Computed values

crystal; symmetry; system; functional; remark; result; experiment
orthorhombic Nb2TaN3; #38; -; LAK; -; density of states within about 0.4 eV of the Fermi level 0.160 states/eV per atom; -
orthorhombic AlGa2In2N5; #21; -; PBE+D3; -; mean electron mass 0.11 m_e; -
Zr2S2SeTe; P3m1; -; PBE+D3(BJ); -; resistivity times mean free path, ρλ (along c) 320.4 10⁻¹⁶ Ω m²; -
trigonal ReTaSe3Te; #156; -; PBE+D3(BJ); -; "lattice constant a 3.452 Å; lattice constant c 12.58 Å; density 9.362 g/cm³; mean distance to the nearest neighbour 2.587 Å; shortest distance from Re to its first shell of neighbours 2.527 Å; longest distance from Re to its first shell of neighbours 2.528 Å"; -
monoclinic Sc3InO6; #8; -; DFT-PBEsol; -; volume 12 Å³/atom; -
Al2Cu; P-3m1; -; DFT-PBE; -; "density of states within about 0.2 eV of the Fermi level 0.271 states/eV per atom; mean Fermi velocity 9.434 10⁵ m/s; Drude plasma energy (mean over directions) 7.599 eV; Drude plasma energy (in the basal plane) 8.398 eV; Drude plasma energy (along c) 5.674 eV; resistivity times mean free path, ρλ (mean over directions) 10.14 10⁻¹⁶ Ω m²"; -
monoclinic Lu3GaO6; #8; -; DFT-PBE; -; lowest optical phonon at the zone centre (negative if imaginary) 55.77 cm⁻¹; -
FeNiO2; P3m1; -3.6% biaxial strain in the (0001) plane, other dimensions held; SevenNet-0 (machine-learned potential); -; "energy relative to the unstrained cell 21.19 meV/atom; mean in-plane stress, positive in tension -8.670 GPa"; -
Sn5C3; R3m; at 2 GPa; DFT-PBEsol; -; "lattice constant a 3.091 Å; lattice constant c 52.14 Å; density 7.270 g/cm³; mean distance to the nearest neighbour 2.188 Å; mean distance from the Sn site to its first shell of neighbours 2.276 Å"; -
zinc telluride; -; biaxial ε∥ = +2.4%, (001) plane; DFT-PBE; -; calculated band gap 0.9 eV; unstrained ZnTe (F-43m): band gap = 2.2 eV (approximate)
W3S5Se; -; sheet; DFT-PBEsol; -; calculated smallest direct gap 1.899 eV; -
tetragonal KCsNO8Br; #119; at the lattice parameters of CsKNO8I; DFT (LDA); doubtful: the average over energy may be far from the value at the Fermi level itself, and can even change the other way; density of states within about 0.4 eV of the Fermi level 0.633 states/eV per atom; -